First-principles data

PBE run on orthorhombic Hf2ZrSnO8 in No. 65, at 6 GPa finished: CBM effective mass = 0.62 m_e
LDA run on ZnBi2Te4, ultrathin sheet finished: CBM effective mass = 0.21 m_e